DFT results

According to HSE, the vacancy-vacancy pair (V_O–V_O) in hexagonal lanthanum oxide (P-3m1) (charge +1, spin 1/2, on the O site with 6 La at a mean 2.73 Å and the O site with 4 La at a mean 2.39 Å, about Cs symmetry, nucleus: La with 5 O at 2.32 to 2.77 Å, 4.09 Å from the atom with the most spin, mean of 2 alike) (remark: hardly checked against measurements for such a metal; the orbital term is left out, and may be large; the isotropic part lacks core polarization) has a principal ¹³⁹La hyperfine coupling of smallest magnitude of 19.4 MHz, an intermediate-magnitude principal value of the HFC tensor A(¹³⁹La) of -42.8 MHz and a ¹³⁹La A-tensor principal component (largest in magnitude) of -61.5 MHz.

According to HSE, Al-site La (La_Al) in alpha-alumina (charge +2, spin 1, about C1 symmetry, nucleus: La with 10 O at 2.13 to 3.02 Å, part of the defect, 4.14 Å from the atom with the most spin) (remark: the isotropic part lacks core polarization) has a principal ¹³⁹La hyperfine coupling of smallest magnitude of 32.6 MHz, an intermediate-magnitude principal value of the HFC tensor A(¹³⁹La) of 65.3 MHz and a ¹³⁹La A-tensor principal component (largest in magnitude) of 114 MHz.

According to HSE, the La-H pair (La_Hf–H_i) in m-hafnium oxide (charge -1, spin 1/2, about C1 symmetry, nucleus: La with 7 O at 2.24 to 2.48 Å and 1 H at 2.83 Å, part of the defect, 3.51 Å from the atom with the most spin) (remark: hardly checked against measurements for such a metal; this charge is never the stable one; the isotropic part lacks core polarization) has a principal ¹³⁹La hyperfine coupling of smallest magnitude of -0.60 MHz, an intermediate-magnitude principal value of the HFC tensor A(¹³⁹La) of -2.64 MHz and a ¹³⁹La A-tensor principal component (largest in magnitude) of -3.10 MHz.

At the HSE level, Hf-site La (La_Hf) in HZO (Pc) (polar orthorhombic phase, Hf and Zr in alternate (001) planes, charge 0, spin 1/2, about C1 symmetry, nucleus: La with 8 O at 2.22 to 3.03 Å, part of the defect, 4.7 Å from the atom with the most spin) (remark: a lower, rearranged state exists; the defect's images may have set the spin's place; the isotropic part lacks core polarization) shows a principal ¹³⁹La hyperfine coupling of smallest magnitude of 17.9 MHz, an intermediate-magnitude principal value of the HFC tensor A(¹³⁹La) of 18.1 MHz and a ¹³⁹La A-tensor principal component (largest in magnitude) of 73.5 MHz.